DFT results

Within DFT (LDA), YCs2AsSe (space group P-6m2, #187) (+1% biaxial strain parallel to (0001)) (remark: doubtful: the gap is so narrow that the bands may be crossed or inverted) is found to have a calculated band gap of 0.09 eV.